1. orthorhombic MgZn3O4 (Pmn21), (100)-oriented surface, outermost layer Zn2O2, subsurface MgZnO2, from the bulk band edges: HSE06 electron affinity 4.14 eV
2. GaxAl1−xSb (x = 0.111) (F-43m), random-alloy phase: HSE06 calculated band gap 1.72 eV
3. rhombohedral Sr6YGa(BO3)6 (R-3), (11-20)-oriented surface, outermost layer SrO, subsurface Sr: r²SCAN outer atoms move out from slab middle (Sr) -0.21 Å, outer atoms move out from slab middle (O) 0.00 Å
4. triclinic Pb2B2O5 (P1), lead interstitial: r2SCAN with HSE06 band edges (remark: further charges may be stable) unpaired electrons (charge +2) 0.00, unpaired electrons (charge +1) 1, unpaired electrons (charge 0) 0.00
5. diopside (CaMgSi2O6) (C2/c), Ca vacancy: r2SCAN with HSE06 band edges unpaired electrons (charge -1) 1, unpaired electrons (charge -2) 0.00
6. cubic Ti2Co6B (Fm-3m), (111)-oriented surface, outermost layer TiCo3, subsurface B: r²SCAN moment within spheres of topmost atoms (Co) 1.28 μB, moment within spheres of topmost atoms (Ti) 0.78 μB
7. triclinic NbS3, (10-2)-oriented surface, outermost layer S, subsurface a half layer of S and S: r2SCAN+rVV10 tensile surface stress averaged over directions 0.5 N/m
8. orthorhombic BaAg3Al2 (Cmcm), (110)-oriented surface, outermost layer Ba, subsurface 2 Al: r²SCAN work function 2.38 eV
9. alpha-SrCN2, (011)-oriented surface, outermost layer N, subsurface SrC: r²SCAN surface energy 0.44 J/m²
10. BaBi2B4O10 (P21/c), B vacancy, site 4e at 0.2 0.13 0.66: r2SCAN with HSE06 band edges (remark: further charges may be stable) transition level above valence band (+3/+2) 0.23 eV, transition level below conduction band (+3/+2) 4.47 eV, transition level above valence band (+2/+1) 0.61 eV, transition level below conduction band (+2/+1) 4.09 eV, transition level above valence band (+1/-1) 1.13 eV, transition level below conduction band (+1/-1) 3.57 eV
11. A-type La2O3, nitrogen substituting for oxygen complexed with nitrogen substituting for oxygen: PBE0 (remark: N_O–N_O(+4) may not be converged; the host may rearrange around N_O(+2); a level of N_O–N_O may be missing) binding energy (positive if they attract) (N_O(+2) + N_O(+2) → N_O–N_O(+4)) 3.75 eV
12. monoclinic LiPuI4 (P2/m): HSE06 calculated layer band gap 2.83 eV
13. PtS (P42/m), Br on S's site, in the growth that favours it most: r2SCAN with HSE06 band edges formation energy with Fermi level in mid gap 1.73 eV
14. monoclinic BiSbTe3 (P2/m), antimony interstitial, under the most favorable growth conditions for the defect: r2SCAN+rVV10 with HSE06 band edges (remark: further charges may be stable) formation energy with Fermi level at valence band top (charge +3) 0.63 eV, formation energy with Fermi level at valence band top (charge +1) 1.65 eV
15. Cs2GeSe3 (C2/m), (20-1) surface, ending in Cs over Se: r2SCAN+rVV10 surface energy 0.24 J/m²
16. tetragonal AgCuCdGeSe4 (I-4), magnesium substituting for copper, under the most favorable growth conditions for the defect: r2SCAN+rVV10 with HSE06 band edges formation energy with Fermi level at valence band top (charge +1) -0.10 eV, formation energy with Fermi level at valence band top (charge 0) 0.71 eV
17. monoclinic fergusonite LuNbO4, lutetium interstitial: r2SCAN with HSE06 band edges zero phonon line (hole capture at charge +2) 3.42 eV, relaxation energy (hole capture at charge +2) 0.50 eV, mean phonon energy (hole capture at charge +2) 68 meV, lower bound on the Huang Rhys factor (hole capture at charge +2) 7.3, classical barrier to nonradiative capture (hole capture at charge +2) 4.29 eV, emission peak if radiative (hole capture at charge +2) 2.92 eV
18. hexagonal ZnTe (P63mc), (10-10)-oriented surface, outermost layer ZnTe, subsurface ZnTe: r2SCAN+rVV10 surface energy 0.40 J/m² [experiment: ZnTe (F-43m): surface energy 0.56 J/m² ((110) face, fracture energy, fracture experiments)]
19. rocksalt PbSe, antisite selenium on the lead sublattice, under the most favorable growth conditions for the defect: r2SCAN+rVV10 with HSE06 band edges (remark: further charges may be stable) formation energy with Fermi level in mid gap 0.61 eV
20. MgRuO4 (P2/c), (110) surface, ending in 4 O over Mg2Ru2: r²SCAN work function 5.87 eV
21. monoclinic FePS3 (C2/m): r2SCAN+rVV10 exfoliation energy 17.8 meV/Å², exfoliation energy 54 meV/atom, layer ionisation energy 5.55 eV, layer electron affinity 4.93 eV
22. rhombohedral Mo2AlC (R3m), (01-12)-oriented surface, outermost layer Al, subsurface Mo: r²SCAN work function 4.17 eV
23. cubic BaY2O4 (Fd-3m), (100)-oriented surface, outermost layer a half layer of Ba, subsurface 2 O, from the bulk band edges: HSE06 electron affinity 0.32 eV
24. SrCaO2 (I41/amd), Sr vacancy: HSE06 (remark: further charges may be stable) transition level above valence band (+1/-1) 0.53 eV, transition level below conduction band (+1/-1) 4.49 eV, transition level above valence band (-1/-2) 0.99 eV, transition level below conduction band (-1/-2) 4.02 eV